DFT results

compound  case  theory  remark  log10(D [cm²/s]) (q = +2, T = 100 °C)  log10(D [cm²/s]) (q = +2, T = 200 °C)  log10(D [cm²/s]) (q = +2, T = 300 °C)  log10(D [cm²/s]) (q = +2, T = 400 °C)
V_O in a-InGaZnO4  168-atom model no. 7  HSE06 + transition-state theory with r2SCAN prefactors  a learned potential made the glass; not checked against measurements; corrected for the glass's own relaxation  -20.5  -16.3  -13.5  -11.6